Pd2Cu (I4/mmm), (110) surface, 9.6 Å film by r²SCAN => density of states within about 0.2 eV of the Fermi level 1.120 states/eV per atom
CoCuIn2 (P6/mmm, no. 191), neutral Cu antisite on the In site (next to 6 Co), 36-atom cell, chemical potentials of the pure elements by SevenNet-l3i5 (machine-learned potential) => formation energy 1.87 eV